Calculated properties

We ran LAK on r2SCAN geometries on an O atom (bonded to 2 In and 1 Ga at 1.81 to 2.12 Å) in a-InGaZnO4 (cooling rate 3 K/ps) (pristine, quenched model 1) (remark: such values missed their lab check; a learned potential made the glass) and found that its ¹⁷O quadrupole coupling C_Q (eQV_zz/h) is 4.52 MHz.
We ran ωB97M-V/C-PCM//B3LYP-D4 with no outer waters on the reaction [GeF4(OH)2]²⁻ + HF ⇌ [GeF5(OH)]²⁻ + H2O in aqueous solution (remark: not checked against measurements, and ωB97M-V/SMD's mean absolute error on binding constants is 8.1 log units) and found that its logarithmic equilibrium constant log K at 25 °C is 10.1.
When the gas-phase electron-impact dissociative ionization ZrCl2(NH2)2 + e⁻ → Cl⁺ + ZrCl(NH2)2 + 2e⁻ is calculated with r2SCAN-D4//ωB97X-D3(BJ) (remark: not checked against measurements), the thermodynamic threshold energy at 0 K is 18.12 eV.
When interstitial hydrogen near the Si4O5N2/Si(001) heterointerface (on the a-Si4O5N2 side, 4.3 Å from interface 1, bonds: 1 N at charge +1, 1 Si at charge -1) is calculated with HSE06 (remark: one site in one model; one charge is only metastable; this method missed its lab check; includes rebonding), the 1D configuration coordinate offset ΔQ, charge states 0/-1 is 5.7 amu^½ Å.
When the reaction [S]* + Ta(NtBu)(NMe2)3 → NMe2* + [S]Ta(NtBu)(NMe2)2 (Ta(NtBu)(NMe2)3 = (tert-butylimido)tris(dimethylamido)tantalum) at a full inhibitor layer of butanethiol (bound by BuSH → C4H9* + S* + ½ H2; 2.7 per nm²), less one molecule per cell, on clean tungsten (110) surface (slab cell with a surface area of 1.48 nm²) is calculated with r2SCAN+rVV10, the dTS(Ta–S), reacting atoms is 3.78 Å, the dTS(Ta–N), reacting atoms is 2.12 Å and the dTS(N–W), reacting atoms is 2.92 Å.
When the gas-phase ion-pair formation e⁻ + GaMeF2 → GaMeF⁺ + F⁻ + e⁻ is calculated with B2GP-PLYP-D3(BJ)//ωB97X-D3(BJ) (remark: not checked against measurements), the thermodynamic threshold energy at 0 K is 9.40 eV.
We ran transition-state theory on CCSD(T)//PBE0-D3(BJ) on the gas-phase reaction Al(iPr)Cl2 → AlHCl2 + propene (remark: not checked against measurements) and found that its log10(k∞/s⁻¹) at 200 °C is -4.5, its log10(k∞/s⁻¹) at 300 °C is -1.4 and its log10(k∞/s⁻¹) at 400 °C is 0.7.
When a Si dangling bond bonded to two Si atoms and one Ge atom near the SiO2/strained Si0.5Ge0.5(001) interface, Si0.5Ge0.5 at the in-plane lattice constant of Si (located in Si0.5Ge0.5, interface 2 at a distance of 0.8 Å) is calculated with HSE06 (remark: one site in one model), the total spin moment in charge state -1 is 0.00 μ_B, the shortest bond distance from the Si atom, to a neighboring Si, charge state -1 is 2.399 Å and the q_IAO(Si), charge state -1 is -0.25 e.